Calculated properties

When BaScAuTe3 [Cmcm] (-2.4% equibiaxial strain in (001)) is calculated with r2SCAN+SOC, the calculated smallest direct gap is 0.482 eV. When Hg3Zn5S6Se2 [P3m1] (+1.6% biaxial strain in the (0001) plane) is calculated with MACE-MPA-0 (machine-learned potential), the volume is 23.9 Å³/atom. We ran PET-OMat-S (machine-learned potential) on Zr2NbSb [P4/mmm] and found that its bulk modulus is 115 GPa. When Ta2AlSe2 [R-3m] is calculated with r2SCAN-L (remark: doubtful: it includes the strain energy of another functional's geometry), the formation energy is -0.40 eV/atom. We ran DFT-r2SCAN on Ti2Al3 [I4/mmm] and found that its density is 3.660 g/cm³, its mean distance to the nearest neighbour is 2.784 Å, its lattice constant a is 2.872 Å, its lattice constant c is 19.43 Å and its mean distance from the Ti site to its 12 nearest neighbours is 2.830 Å. We ran r2SCAN+SOC on ZrTa2Fe3 [P4/mmm] (without spin polarization) (remark: doubtful: it includes the strain energy of another functional's geometry) and found that its energy relative to the ferromagnetic start is 241.4 meV per Fe atom. When BrI [Cmcm] (-3% biaxial strain in the (001) plane) is calculated with optPBE-vdW (remark: doubtful: it relaxed to a cell whose proportions differ from the given one's by over 8%), the electron effective mass is 1.04 m_e. We ran rVV10 on Bi4SeS2 [R-3m] and found that its formation energy is -0.31 eV/atom. We ran DFT-PBEsol on an ultrathin sheet of Ga2Sb2STe5 and found that its formation energy is -0.14 eV/atom. We ran MACE-MPA-0 (machine-learned potential) on CsInS2 [R-3m] and found that its formation energy is -0.85 eV/atom. When AgRu [P4/mmm] is calculated with WC (remark: doubtful), the largest spin moment on one atom is 0.000 μB. When Fe7Ni2 [P-31m] is calculated with MEAM (force field), the elastic constant C44 is 42.16 GPa, the Poisson's ratio (Hill average) is 0.367, the longitudinal speed of sound in a polycrystal is 5.484 km/s, the transverse speed of sound in a polycrystal is 2.513 km/s and the elastic Debye temperature is 371.7 K. Measurements on MoC (phase not stated) find a Debye temperature of 620 K. When MoC [P63/mmc] is calculated with DFT-HSE06, the elastic Debye temperature is 772.7 K. When Ti5WZn2 [I4/mmm] is calculated with PET-OMAD-S (machine-learned potential), the formation energy is -0.12 eV/atom. We ran DFT-r2SCAN on Rb3KCu2As2 [Pm] (remark: doubtful) and found that its hole mass (harmonic mean over directions) is 2.148 m_e. When SrLaVO4 [Fmm2] is calculated with DFT-r2SCAN, the density of states within about 0.4 eV of the Fermi level is 0.234 states/eV per atom, the spin polarisation near the Fermi level is 99.21 %, the largest spin moment on one atom is 1.544 μB and the energy relative to the Cmmm structure is -4.08 meV/atom. We ran SevenNet-0+D3(BJ) (machine-learned potential) on HfPtO4 [Cmmm] (started as P2/m) and found that its formation energy is -2.01 eV/atom. When Mg2CoO3 [Immm] is calculated with SevenNet-0 (machine-learned potential) (remark: not the ground state), the volume is 9.6 Å³/atom. When TiNbMoCu [Pmmm] is calculated with vdW-DF2, the volume is 16.7 Å³/atom. We ran v2-sregTM on VFeCoGa [P4222] and found that its magnetic moment is 0.25 μB/atom. When MgPdAu6 [I4/mmm] (-2.4% equibiaxial strain in (001)) is calculated with DFT-PBEsol (remark: doubtful), the energy relative to the unstrained cell is 8.467 meV/atom. When CsGeO6Cl [P312] (+0.8% [11-20] uniaxial strain) is calculated with DFT-r2SCAN, the electron effective mass is 0.75 m_e. We ran DSH on C22H12N2O2S [P-1] (external pressure of 2 GPa) and found that its calculated smallest direct gap is 1.894 eV. When MgTl2CdF6 [P4/mmm] (at 6 GPa) is calculated with GAM, the volume is 15.3 Å³/atom.